Q: What does r²SCAN give for the (103) surface of ZrTiAs (I4/mmm) (Ti-terminated, with As beneath and, on the other side, As-terminated, with Zr beneath)?
A: The mean surface energy γ is 2.06 J m-2 and the mean direction-averaged surface stress (tensile positive) is 2.4 N/m.